DFT results

According to r2SCAN+rVV10, a loss peak (mostly the O-H stretch of OH bonded to Hf and Si) in the infrared difference spectrum (after less before, reacting groups only, field normal to the surface, 20 cm-1 line width) of the step O-Hf(OMe)3* + H2S → O-Hf(OMe)2(SH)* + MeOH (earlier: Hf(OMe)4 monomer binds at O-H and loses OMe as MeOH) on SiO₂(101) (α-cristobalite, 4.9 single silanols/nm²) (1.6 nm² supercell) (remark: not checked against measurements; the product may have lower forms) has an IR intensity loss per cell (equivalent single line of the same peak height) of 15 km/mol.